Calculations on the band of the Al-O stretch of O bonded to Al and two Zn (one mode per cell) at the reacting site after the step O-AlCl2* + H2O → O-AlCl(OH)* + HCl (earlier: AlCl3 monomer binds at O-H and loses Cl as HCl) on amorphous InGaZnO4 with a surface OH density of 6.9 nm⁻² (1.2 nm² cell) with r²SCAN+rVV10 (remark: such values missed their lab check in r2SCAN+rVV10; one small patch, and a learned potential made the glass; noisy force constants; the product may have lower forms) yield a harmonic wavenumber of 829 cm-1 and a harmonic wavenumber with D in place of H of 823 cm-1.

Calculations on monolayer Ga2S2Se in the α-In2Se3 structure with atomic sequence S–Ga–Se–Ga–S from bottom to top (in a form that is polar, but stacked as AbBaC, on the polar form's lattice) with LDA (remark: not checked against measurements; the gap closes away from the polar form, so it's sensitive to the k-mesh) yield an energy relative to the polar form of 4.09 meV per 5-atom cell.

With PBEsol ΔSCF on r²SCAN+rVV10 geometries, we obtain for an N atom (in C8H17N2Ni; bonded to 2 C and Ni; accepting an H bond from O; one of 2 alike) of the adsorbed product of the step O-H* + Ni(iPr-amd)2 → O-Ni(iPr-amd)* + HiPr-amd (iPr-amd = N,N'-diisopropylacetamidinato) on hydroxylated α-cristobalite SiO2(101) (single silanols, 4.9 OH/nm²) (coverage 0.61 per nm²) (remark: its lab check passed, but had no case like this; the product may have lower forms) a core-level N 1s binding energy (from the vacuum level of the adsorbate-free surface, calibrated to one measured line) of 403.85 eV.

With HSE06 on r²SCAN geometries, we obtain for an O atom (bonded to 3 Ga at 1.88 to 1.89 Å) in non-crystalline Ga2O3 (defect-free, quenched sample 8) (remark: such values missed their lab check; a learned potential made the glass) a quadrupole coupling C_Q of ¹⁷O of 6.57 MHz.

Calculations on the etch step (*Si)2(*SiF)SiF + F2(g) → (*Si)2SiF2 + *SiF2 (F2 breaking the Si-Si dimer bond; doped with P; P in place of a subsurface Si, two bonds from the site) on Si(100)-(2×1), with one F on each dimer atom (1.18 nm² cell) with rev-vdW-DF2//r²SCAN+rVV10 (remark: not checked against measurements; a state is metallic, and so sensitive to the k-mesh; for very heavy doping, and the dopant's effect is uncertain by about 0.1 eV) yield a reaction energy (from the separated reactants to the product) of -7.85 eV.

Calculations on the electron-induced cleavage of a free B(NCO)3 molecule into neutral B(NCO)2, the NCO⁺ fragment ion and 2 outgoing electrons with CCSD(T)//ωB97X-D3(BJ) (remark: not checked against measurements) yield a thermochemical threshold energy at 0 K of 17.35 eV.

With rev-vdW-DF2, we obtain for solid C7H16BN (SMILES [BH3-][N+]12CCC(CC1)CC2) (molecular crystal, space group P213, 4 formula units per primitive cell) (remark: this method missed its lab check on differences between like compounds) a change in zero-point energy on sublimation of -3.3 kJ/mol.

With r²SCAN, we obtain for Sr-Ta co-doped m-Hf0.5Zr0.5O2 (P21/c), 3.12 cat% Sr and 6.25 cat% Ta (stress-free, one quasi-random Zr15Hf14Ta2SrO64 cell) (remark: not checked against measurements) a shortest edge of the pseudocubic cell of 5.139 Å, a middle edge of the pseudocubic cell of 5.213 Å and a longest edge of the pseudocubic cell of 5.314 Å.